Computed values

gaseous GaMe2(OSiH3), name: dimethyl(siloxo)gallium by binary-encounter-Bethe (BEB) theory on Hartree-Fock orbitals with an ωB97M-V threshold (remark: not checked against measurements) -> total electron-impact ionization cross section at 10 eV 0.00713 Å², total electron-impact ionization cross section at 12 eV 0.280 Å², total electron-impact ionization cross section at 15 eV 1.37 Å², total electron-impact ionization cross section at 20 eV 4.59 Å², total electron-impact ionization cross section at 30 eV 9.17 Å², total electron-impact ionization cross section at 50 eV 13.0 Å²
aqueous cleavage of the Si-O bond of SiF3-OPO(OH)2 (a cluster model of phosphosilicate glass) by HF with H3O⁺, associative reaction path, 1 M etchant as a preformed complex, 3 added explicit waters by LC-ωPBE-D3(BJ)/SMD//B3LYP-D4 (remark: this method missed its lab check) -> Gibbs energy of the reactant complex relative to the separated reactants (25 °C) 5.9 kJ/mol, Gibbs energy of the first transition state relative to the separated reactants (Si-F forms and H transfer, 25 °C) 22.8 kJ/mol, Gibbs energy of the first intermediate relative to the separated reactants (adduct, 25 °C) -25.2 kJ/mol, Gibbs energy of the second transition state relative to the separated reactants (Si-O forms, 25 °C) -15.1 kJ/mol, Gibbs energy of the second intermediate relative to the separated reactants (adduct, 25 °C) -32.7 kJ/mol, Gibbs energy of the third transition state relative to the separated reactants (Si-O breaks, 25 °C) -6.3 kJ/mol
wurtzite Al0.75Sc0.25N with 16.7% La on the cation sublattice, (0001) layer biaxially strained by +3%, one Al28Sc12La8N48 quasirandom cell, no configurational averaging by HSE06 on r²SCAN+rVV10 geometries (remark: this method missed its lab check) -> computed band gap (counting any defect levels) 3.08 eV
the reaction TiCl* + H* → Ti* + HCl* on Si-terminated C49-TiSi2(021) (axes a < c < b) by optB88-vdW//rev-vdW-DF2 (remark: this method puts whole depositions too far uphill) -> reaction energy (each species adsorbed separately) 2.37 eV
N on S's site beside N on S's site in the same plane in free-standing monolayer 2H-WS2 by DFT-HSE06 -> highest stable charge 0.00 e, lowest stable charge -2 e
oxygen–tantalum neutral-atom pair in isolation, lowest-energy state found, μ > 0 for Ta(δ+) polarity by scalar-relativistic r²SCAN -> dipole moment (1.1 Å apart) -2.11 D, dipole moment (1.2 Å apart) -1.02 D, dipole moment (1.3 Å apart) 0.01 D, dipole moment (1.4 Å apart) 0.96 D, dipole moment (1.5 Å apart) 1.80 D
hexagonal lanthanum oxide, Mn_{La}, spin magnetic moments of 1 and 2 μB in charge states +3 and +2, respectively by HISS (remark: the spin is unsure; may be a broken-symmetry spin state; such values missed their lab check) -> emission width at 0 K (electron capture at charge +3) 0.48 eV
non-crystalline In-Ga oxide of metal composition In:Ga = 3:1, O atom (bonded to 4 In; to 3 In without the defect; 3.54 Å from the defect) at an O vacancy holding one H (charge -1; as H on metal; the missing O was bonded to 3 In and 1 Ga; nearest metals Ga at 1.3 Å, In at 1.7 Å, In at 2.6 Å, In at 2.6 Å and In at 3.7 Å) by HSE06 on r²SCAN geometries (remark: such values missed their lab check; a learned potential made the glass; metals trap two of the electrons, and in HSE06 such forms are almost never as stable as charge +1) -> quadrupole coupling C_Q of ¹⁷O -2.67 MHz
the reaction MoI* → Mo* + I* on Mo(111) by harmonic transition-state theory on optB88-vdW//rev-vdW-DF2 (remark: the same calculation in rev-vdW-DF2 missed its lab check on barriers) -> log10 of the forward rate constant in s⁻¹ (200 °C) 9.8, log10 of the forward rate constant in s⁻¹ (300 °C) 10.2, log10 of the forward rate constant in s⁻¹ (400 °C) 10.5, log10 of the backward rate constant in s⁻¹ (300 °C, per site at unit coverages) 9.0
fluorinated β-Ga2O3(010), with 11.6 F per nm², reaction Ga* + 3 F* + NH3(g) → Ga vacancy + GaF3(NH3)(g) at a top Ga atom (originally bonded to 3 F and 2 O), 1.37 nm² cell by rev-vdW-DF2//r²SCAN+rVV10 (remark: not checked against measurements; the surface is metastable, as it has a lower form) -> overall reaction energy per atom removed 2.44 eV
α-quartz SiO2 (P3221), Sc on Si's site, charge 0, spin 1/2, about C1 symmetry, nucleus: O with 1 Si at 1.59 Å and 1 Sc at 1.91 Å, 2.94 Å from the atom with the most spin by PBEsol on HSE06 geometries (remark: HSE06, which gave the structure, may spread the hole too far) -> isotropic ¹⁷O hyperfine coupling a -8.68 MHz, axial ¹⁷O hyperfine coupling b (A∥ = a + 2b) -20.9 MHz, net spin on the atom (in its Voronoi cell) 0.140 electrons
polar orthorhombic (Pca21) Hf0.5Zr0.5O2 with Al on 12.5% of the cation sites, Ti on 6.25% of the cation sites and compensating vacancies on 3.12% of the O sites, stress-free, one quasi-random Hf13Zr13Al4Ti2O62 cell by r²SCAN+rVV10 (remark: not checked against measurements; a more distorted form of the stress-free polar phase is lower) -> mean optical permittivity 4.72
oxygen vacancy close to the interface between amorphous Al2O3 and (-201) β-Ga2O3, 0.7 Å into the amorphous Al2O3 from interface 2, total charge +1, reaction: H in the O vacancy → the vacancy + H on a nearby anion by HISS + transition-state theory with a kT/h prefactor (remark: one path at one site in one model; not checked against measurements) -> log10 of the zero-point-corrected forward rate per second (at 125 °C) -18.7, log10 of the zero-point-corrected forward rate per second (at 400 °C) -5.6
bare Si(100), with buckled dimers (p(2×2)), C atom (in C5H7O; bonded to O and 2 C) of reacted acetylacetone (enol) (split into C5H7O (on Si) and OH (on Si)), coverage 0.85 per nm² by r²SCAN ΔSCF on r²SCAN+rVV10 geometries (remark: not checked against measurements; other products may be lower; less sure, as electrons probably drifted into a level that the hole pulls down) -> core-level C 1s binding-energy shift (relative to C bonded to O and 2 C in gaseous Hacac, 1.25, 1.43 and 1.50 Å from its heavy neighbours) -1.55 eV, final-state (screening) part of the C 1s shift (relative to C bonded to O and 2 C in gaseous Hacac, 1.25, 1.43 and 1.50 Å from its heavy neighbours) -3.80 eV
borophosphosilicate glass with three B and two P to 14 Si (modelled as Si28B6P4O75), reaction B-O + H2O → B-OH + H-O of one molecule with one B-O bond, at one 1.37 Å bond picked as typical, with the attacked B bonded to 3 O, and the leaving O to 1 B and 1 Si at an angle of 138° to the bond by PBE0-D3(BJ) on r²SCAN+rVV10 geometries (remark: the same calculation in r2SCAN+rVV10 missed its lab check on reaction energies; the glass is a bond-switching model) -> reaction energy (from the free gas and the empty glass, negative if favourable) -0.12 eV
adsorbate-free monoclinic HfO2(001) surface, ordered monolayer of the thiol C6H6S (R-SH → RS* + H*, R = phenyl, H* on a surface anion), 2.53 molecules per square nanometre, with 2 in the computational cell by rev-vdW-DF2 (remark: not checked against measurements; includes a rearrangement of the surface) -> reaction energy per molecule (from the uncoated surface and the gas, negative if favourable) -1.89 eV, reaction energy per area (from the uncoated surface and the gas, negative if favourable) -4.8 eV/nm²
bare α-Al2O3(0001), C atom (bonded to 3 H and Al, and to Al of the surface; one of 2 alike) of intact adsorbed AlMe2Cl, coverage 0.73 per nm² by PBEsol ΔSCF on r²SCAN+rVV10 geometries (remark: not checked against measurements) -> core-level C 1s binding-energy shift (relative to C bonded to 3 H and Al in gaseous AlMe2Cl) -0.40 eV
the gas-phase reaction Ru(C6H6)(tmm) → Ru(tmm) + C6H6, tmm: trimethylenemethane by a collision-limit estimate on r²SCAN-D4//PBE0-D3(BJ) with Lindemann falloff (remark: not checked against measurements) -> log10 of an upper bound on the rate constant in s⁻¹ (300 °C, in 100 Pa of N2) -8.2
H_fcc/Ru(0001) at θ_H = 1, O atom (bonded to C) of intact adsorbed CO, adsorption density 0.99 nm⁻² by r²SCAN ΔSCF on r²SCAN+rVV10 geometries (remark: not checked against measurements) -> core-level O 1s binding-energy shift (relative to O bonded to C in gaseous CO, after adding the adsorbate-free surface's work function) -5.25 eV, initial-state part of the O 1s shift (relative to O bonded to C in gaseous CO, after adding the adsorbate-free surface's work function) -0.59 eV, final-state (screening) part of the O 1s shift (relative to O bonded to C in gaseous CO, after adding the adsorbate-free surface's work function) -4.66 eV
bare Cu(111), reaction [C5HF6O2]* + HfCp(NMe2)3 → NMe2* + [C5HF6O2]Hf(C5H5)(NMe2)2* (HfCp(NMe2)3 = (cyclopentadienyl)tris(dimethylamido)hafnium) at a full inhibitor layer of hexafluoroacetylacetone (enol) (bound by Hhfac → C5HO2F6* + ½ H2; 2.7 per nm²), less one molecule per cell,, 1.48 nm² cell by r²SCAN+rVV10 -> reacting Hf-O distance at the transition state 2.04 Å, reacting Hf-N distance at the transition state 3.89 Å, reacting N-Cu distance at the transition state 1.90 Å
bond scission of adsorbed CF4 that gives CF3* and F* on rhodium (211) by harmonic transition-state theory on RPBE//rev-vdW-DF2 -> log10 of the forward rate constant in s⁻¹ (200 °C) -2.5, log10 of the forward rate constant in s⁻¹ (300 °C) 0.3, log10 of the forward rate constant in s⁻¹ (400 °C) 2.3, log10 of the backward rate constant in s⁻¹ (300 °C, per site at unit coverages) -4.0, log10 of the reaction probability per collision from the gas (300 °C) -15.3
wurtzite AlN with Li on 12.5% of the cation sites and Ta on 12.5% of the cation sites, stress-free, one quasi-random Al36Li6Ta6N48 cell by DFT-HSE06 -> static permittivity perpendicular to c (at fixed strain) 10.76, static permittivity along c (at fixed strain) 18.43
β-Si3N4(0001) termination carrying 6.0 OH + 6.0 NH per nm², Cl atom (bonded to Hf; accepting an H bond from N, accepting an H bond from O; one of 4 alike) of intact adsorbed HfCl4, adsorption density 0.67 nm⁻² by PBEsol ΔSCF on r²SCAN+rVV10 geometries (remark: not checked against measurements; the surface is metastable, as it has a lower form; a bond of the surface opens) -> core-level Cl 2p3/2 binding-energy shift (relative to Cl bonded to Hf in gaseous HfCl4) -1.71 eV
Si2ON2 (Cmc21), Bi on Si's site, with the pure elements as reservoirs by DFT-HSE06 (remark: not checked against measurements) -> formation energy with Fermi level in mid gap 7.57 eV, most stable charge with Fermi level in mid gap -1 e, formation energy with Fermi level at valence band top (charge +1) 6.43 eV, formation energy with Fermi level at valence band top (charge 0) 8.38 eV, formation energy with Fermi level at valence band top (charge -1) 10.87 eV, formation energy with Fermi level at valence band top (charge -3) 22.31 eV
formation of H2SO4 and SiH2(SiH3)(OSiH3) from S(O)2(OH)(OOH) and SiH2(SiH3)2 in aqueous solution, non-ionized species at 1 mol·L⁻¹ in pure water, solvent not modeled explicitly by ωB97M-V/C-PCM//B3LYP-D4 (remark: checked against only a few measurements) -> Gibbs energy of reaction at 25 °C -513.3 kJ/mol
reaction 2 Rh(C2H4)2Cp(g) + 9 AlH3(N(CH3)3)(g) → Rh2Al9(s) + 2 CpH(g) + 9 N(CH3)3(g) + 4 C2H4(g) + 25/2 H2(g) by ωB97M-V with measured sublimation enthalpies and rev-vdW-DF2's formation energy of the solid (remark: this method missed its lab check) -> reaction enthalpy at 298 K -4.43 eV
reaction Ta(N(CH3)2)2(NH)* → Ta(N(CH3)2)2* + NH* on N-terminated ε-TaN(10-11) by harmonic transition-state theory on optB88-vdW//rev-vdW-DF2 (remark: the same calculation in rev-vdW-DF2 missed its lab check on barriers; the saddle has no imaginary mode on a rigid slab; the barrier may be too low, as DFT didn't follow the whole path) -> log10 of the forward rate constant in s⁻¹ (200 °C) -0.2, log10 of the forward rate constant in s⁻¹ (300 °C) 2.1, log10 of the forward rate constant in s⁻¹ (400 °C) 3.7, log10 of the backward rate constant in s⁻¹ (300 °C, per site at unit coverages) 6.5
Cl substituting for Al at the coincidence interface of Al-terminated θ-CuAl2(001) with Ti(0001), lowest-energy site, 1 solute atom per 1.08 nm², 3:15 coincidence of surface unit cells, 15° in-plane rotation, Ti strained by 0.1% and -3.6% by DFT-r2SCAN (remark: an idealized interface, with no sites tried inside the Ti; the partner has distorted; the host has moments that may be an artifact; the interface was relaxed in a higher electronic state) -> shortest Cl-Ti distance from the solute 2.37 Å, shortest Cl-Cu distance from the solute 2.71 Å, shortest Cl-Al distance from the solute 2.71 Å, Hirshfeld magnetic moment of the Cl solute 0.00 μB, Voronoi volume of the Cl solute 17.7 Å³
amorphous-phase InGaZnO4, O atom (bonded to 2 In and 2 Ga; 3.98 Å from the defect) at interstitial H (charge -1; as H on metal; nearest metals Ga at 1.8 Å, In at 2.0 Å, Ga at 2.9 Å, In at 2.9 Å and In at 3.0 Å) by DFT-r2SCAN (remark: not checked against measurements; a learned potential made the glass; usually not the lowest form at this charge; without the cell's charged background, about 0.2 eV higher per unit of positive charge; with the core hole its sign may differ) -> initial-state O 1s binding-energy shift (relative to its element's mean in the defect-free film) -0.31 eV, initial-state O 1s binding-energy shift (relative to the same atom without the defect) -0.53 eV
non-crystalline In-Ga oxide of metal composition In:Ga = 2:1, O atom (bonded to 2 In and 1 Ga at 1.84 to 2.28 Å), quenched sample no. 1, free of defects by LAK on r²SCAN geometries (remark: such values missed their lab check; a learned potential made the glass) -> quadrupole coupling C_Q of ¹⁷O 3.75 MHz
elementary step CH2C* → CHC* + H* at the Hf/N-terminated (100) surface of HfN by r²SCAN+rVV10//rev-vdW-DF2 (remark: not checked against measurements; the program warned about an electronic state) -> reaction energy (each species adsorbed separately) -0.43 eV
phosphosilicate glass with one P to eight Si (modelled as Si32P4O74), reaction P-O + HF → P-F + H-O of one molecule with one P-O bond, at one 1.58 Å bond picked for a low transition state, with the attacked P bonded to 4 O, and the leaving O to 2 P at an angle of 132° to the bond by rev-vdW-DF2 on r²SCAN+rVV10 geometries (remark: not checked against measurements; the glass is a bond-switching model; other bonds change too; the molecule is no longer intact at the start) -> energy of the molecule beside the bond before it reacts (relative to the free gas and the empty glass) -0.32 eV